DFT results

compound & space group & case & functional & remark & substitution energy [eV] \\
\hline
Sc2Rh5B2Si & P4/mbm, no. 127 & carbon incorporated on the boron sublattice, 1/8 substitution & r²SCAN & - & 2.13 \\
Cs2ScCl5 & P4/mmm & S substituting for Cl (6-fold site), 1 in 20 & GGA-PBEsol & - & 2.92 \\
Pb3SSe2 & P-1, no. 2 & arsenic incorporated on the selenium sublattice (site 1 of 2), 1/8 substitution & r²SCAN+rVV10+SOC & doubtful & 1.42 \\
D019 MoCo3 & P63/mmc & Ag substituting for Co, 1 in 18 & GGA-PBEsol & - & 2.10 \\
Fe2AlGe & Fm-3m, no. 225 & cobalt incorporated on the iron sublattice, 1/16 substitution & SevenNet-l3i5 (machine-learned potential) & - & -0.25 \\
FeZrBr6 & C2/m, no. 12 & copper incorporated on the iron sublattice, 1/4 substitution & PET-OMat-S (machine-learned potential) & doubtful: it includes the strain energy of another functional's geometry & 0.49 \\
NaP2SbS6 & P21, no. 4 & germanium incorporated on the phosphorus sublattice (site 1 of 2), 1/8 substitution & LDA & doubtful: it includes the strain energy of another functional's geometry & 1.23 \\
CaGeO3 wollastonite & P-1 & Bi substituting for Ge (site 2 of 3), 1 in 6 & OFR2 & doubtful: it includes the strain energy of another functional's geometry & 3.53 \\
Ag2CuSiS4 & I-4, no. 82 & cobalt incorporated on the copper sublattice, 1/4 substitution & LDA & doubtful: it includes the strain energy of another functional's geometry & -0.10 \\
InGa2P2Sb & Imm2, no. 44 & silicon incorporated on the phosphorus sublattice (next to 4 Ga), 1/10 substitution & SevenNet-0 (machine-learned potential) & - & 0.99 \\
Cr2Hf2WC5 & R-3m, no. 166 & vanadium incorporated on the tungsten sublattice, 1/4 substitution & SevenNet-0 (machine-learned potential) & - & -1.18 \\
TaCoAl5 & P4/mmm, no. 123 & copper incorporated on the cobalt sublattice, 1/4 substitution & TM & doubtful: it includes the strain energy of another functional's geometry & 1.35 \\
Al6AsP5 & Cm & Ge substituting for P (site 2 of 3), 1 in 15 & LDA & doubtful: it includes the strain energy of another functional's geometry & 2.44 \\
Li2MgMnF6 & R3, no. 146 & platinum incorporated on the lithium sublattice (site 1 of 2), 1/8 substitution & HSE06 & doubtful: it includes the strain energy of another functional's geometry & 7.95 \\
AuCuTeSe3 & P21/m & Po substituting for Te, 1 in 8 & r²SCAN & - & 0.25 \\
La3TiBi5 & P63/mcm, no. 193 & potassium incorporated on the lanthanum sublattice, 1/12 substitution & GGA-PBEsol & - & 1.86 \\